Computed values

When the MnAuAg (100) surface in I4mm, #107 (8.3 Å thick film) is calculated with HSEsol (remark: doubtful: it includes the strain energy of another functional's geometry), the surface energy γ is 1.38 J/m^2.